DFT-r2SCAN predicts that OsRhAl₂ [Fm3̄m] has a ρ_calc of 10.82 g cm⁻³, an energy relative to the most stable decomposition products of 7 meV per atom, a cohesive energy per atom of 6.02 eV per atom and a density of states at the Fermi level of 0.24 per eV per atom. DFT-r2SCAN gives Li₂WO₄ [P2/c] a ρ_calc of 5.95 g cm⁻³ and a cohesive energy per atom of 5.61 eV per atom. vdW-DF3-opt2 predicts that KIrCdH₆ [F4̄3m] has a ρ_calc of 6.12 g cm⁻³ and an energy relative to the most stable decomposition products of 41 meV per atom. r2SCAN+rVV10 predicts that ZrTeS₂ [P2₁/m] has a ρ_calc of 5.04 g cm⁻³, an energy relative to the most stable decomposition products of 68 meV per atom and a cohesive energy per atom of 4.94 eV per atom. r2SCAN+D4 predicts that SbO(OH) [P2₁] has a ρ_calc of 4.97 g cm⁻³ and an energy relative to the most stable decomposition products of 8 meV per atom. DFT-r2SCAN predicts that Ca₃Ag₂ZnPb₃ [P6̄m2] has a ρ_calc of 7.25 g cm⁻³, an energy relative to the most stable decomposition products of 57 meV per atom, a cohesive energy per atom of 2.86 eV per atom and a density of states at the Fermi level of 0.35 per eV per atom. r2SCAN+rVV10 gives BaPb₃Se₄ [I4/mmm] a ρ_calc of 7.24 g cm⁻³, an energy relative to the most stable decomposition products of 19 meV per atom and a cohesive energy per atom of 3.86 eV per atom. DFT-r2SCAN predicts that Y5S4 [R-3m] has a ρ_calc of 4.63 g cm⁻³, an energy relative to the most stable decomposition products of 26 meV per atom, a cohesive energy per atom of 5.60 eV per atom and a density of states at the Fermi level of 0.56 per eV per atom. DFT-r2SCAN predicts that MgPd₂Ag [P4/mmm] has a ρ_calc of 9.07 g cm⁻³, a cohesive energy per atom of 3.63 eV per atom and a density of states at the Fermi level of 0.202 per eV per atom. DFT-r2SCAN gives ErNbO₄ [I4₁/amd] a ρ_calc of 6.31 g cm⁻³ and an energy relative to the most stable decomposition products of 131 meV per atom. r2SCAN+rVV10 predicts that NbWO5(ClO2) [P1] has a ρ_calc of 4.91 g cm⁻³ and a cohesive energy per atom of 5.49 eV per atom. r2SCAN+U predicts that CdCo2O4 [Fd-3m] has a ρ_calc of 6.71 g cm⁻³ and an energy relative to the most stable decomposition products of 0 meV per atom.